Mg2SnGeP4 [I-4, #82], (100)-oriented surface by r2SCAN+rVV10 => γ_surf 1.06 J m-2
CaAl2O4-II, (100)-oriented surface by DFT (r2SCAN) => γ_surf 1.35 J m-2
monoclinic Ag3VO4, (11-2)-oriented surface by DFT (r2SCAN) => γ_surf 0.51 J m-2
Ni2TiSi [P6_3/mmc, #194], (0001)-oriented surface, spin polarization neglected by DFT (r2SCAN) => γ_surf 2.35 J m-2
Y3Cu2Al7 [R-3m, #166], (01-15)-oriented surface by DFT (r2SCAN) => γ_surf 1.50 J m-2
HfTaAlC [P6_3mc, #186], (0001)-oriented surface by DFT (r2SCAN) => γ_surf 2.31 J m-2
LiCaMgSiN3 [C2/m, #12], (111)-oriented surface by DFT (r2SCAN) => γ_surf 1.35 J m-2
Sr2ZnGe2O7 [P-42_1m, #113], (201)-oriented surface by r2SCAN+rVV10 (remark: perhaps lowered by a distortion) => γ_surf 1.09 J m-2
pyrochlore Y2Hf2O7 [Fd-3m], (331) surface by r2SCAN+rVV10 => γ_surf 1.50 J m-2
SrGaTaO5 [C2/c, #15], (10-2)-oriented surface by DFT (r2SCAN) => γ_surf 1.05 J m-2
GdCdSn [P6_3/mmc, #194], (11-22)-oriented surface by DFT (r2SCAN) => γ_surf 1.03 J m-2
Ga3AlBi4 [P-43m], (100) surface by DFT (r2SCAN) => γ_surf 0.51 J m-2
Fe3Ir4 [I4/mmm, #139], (103)-oriented surface by DFT (r2SCAN) => γ_surf 2.70 J m-2
Mg2NbN3 [Cmc2_1, #36], (100)-oriented surface by DFT (r2SCAN) => γ_surf 1.31 J m-2
CaLaGe2 [Amm2], (001) surface by DFT (r2SCAN) => γ_surf 0.63 J m-2
Ta4GeB [P4/mcc], (101) surface by DFT (r2SCAN) => γ_surf 2.92 J m-2
YCoSn [Pnma], (201) surface by DFT (r2SCAN) => γ_surf 1.32 J m-2
AgCuCdSiSe4 [I-4, #82], (103)-oriented surface by DFT (r2SCAN) => γ_surf 0.38 J m-2
CdZnTeSe [R3m, #160], (01-18)-oriented surface by r2SCAN+rVV10 => γ_surf 0.46 J m-2
Ni2Ga [P63/mmc], (11-22) surface, no spin by DFT (r2SCAN) => γ_surf 2.02 J m-2
CaY2Se2S2 [P2/m, #10], (10-2)-oriented surface by r2SCAN+rVV10 => γ_surf 0.76 J m-2
KMnTe2 [I-4m2, #119], (112)-oriented surface by DFT (r2SCAN) => γ_surf 0.21 J m-2
spinel MgSc2S4, (311)-oriented surface by DFT (r2SCAN) => γ_surf 0.81 J m-2
Sc2Al [P6_3/mmc, #194], (11-20)-oriented surface by DFT (r2SCAN) => γ_surf 1.28 J m-2